DFT results

r2SCAN+rVV10 gives Tb-doped polar orthorhombic Hf₀.₅Zr₀.₅O₂ (Pca2₁) with Tb on 18.8% of cation sites and charge-compensating vacancies on 4.69% of O sites (no applied stress, one quasirandom Hf₁₃Zr₁₃Tb₆O₆₁ supercell, single-domain homogeneous reversal, Pbcm-mediated, O crossing from one side of the cation planes to the other) (remark: the polar phase is strongly distorted; a more distorted form of the stress-free polar phase is lower; 4f levels left out) a V‡ per cation site of 34.39 Å^3 and a calculated electronic band gap (at the transition state) of 3.88 eV. r2SCAN+rVV10 gives polar orthorhombic (Pca21) ZrO2 ((101) film at +1% biaxial strain, uniform polarization reversal through the tetragonal structure) a V‡ per cation site of 34.16 Å^3 and a calculated electronic band gap (at the transition state) of 4.63 eV. r2SCAN+rVV10 gives wurtzite GaN with Gd on 33.3% of the cation sites ((0001) film at 0% biaxial strain, one quasi-random Ga32Gd16N48 cell, uniform polarization reversal through the layered hexagonal structure) (remark: 4f levels left out) a V‡ per cation site of 26.74 Å^3, a c/a ratio at the transition state of 1.565 and a calculated electronic band gap (at the transition state) of 1.61 eV. r2SCAN+rVV10 gives Gd-doped polar orthorhombic HfO₂ (Pca2₁) with Gd on 6.25% of cation sites and charge-compensating vacancies on 1.56% of O sites ((001) film with ε_xx = ε_yy = -1% in the film plane, one Hf₃₀Gd₂O₆₃ SQS supercell, all polar units switched together via the tetragonal phase) (remark: the tetragonal structure is distorted; 4f levels left out) a V‡ per cation site of 33.16 Å^3 and a calculated electronic band gap (at the transition state) of 4.16 eV. r2SCAN+rVV10 predicts that Pbcn-phase HfO₂ with La and Nb substituting 6.25% and 6.25% of the cations, respectively (epitaxially strained to the (001) plane of the polar phase at 0% biaxial strain, in its own lowest-energy orientation, single Hf₂₈La₂Nb₂O₆₄ SQS) has a volume per cation site of 37.22 Å^3 and an in-plane film stress, averaged over the two in-plane directions (tensile > 0) of 5.1 GPa. r2SCAN+rVV10 predicts that polar orthorhombic (Pca21) ZrO2 with La on 6.25% of the cation sites and compensating vacancies on 1.56% of the O sites ((111) film at -1% biaxial strain, one quasi-random Zr30La2O63 cell, uniform polarization reversal through the tetragonal structure) has a V‡ per cation site of 34.36 Å^3 and a calculated electronic band gap (at the transition state) of 3.92 eV.